Simulation summary

* Ga3SiCN3 [Pm]: HSE06 computed lowest direct bandgap 3.85 eV
* ternary skutterudite Rh2Ge3S3 [R-3]: r2SCAN computed lowest direct bandgap 0.97 eV